| formula | case | method | remark | hopping barrier to a neighbouring vacant Zr site [eV] |
|---|---|---|---|---|
| Si substituting for Zr in amorphous Zr41Si11N48 | site average | RPBE on r2SCAN geometries | not checked against measurements; a learned potential made the glass; sites were chosen for an easy hop of the host's atom | 1.46 |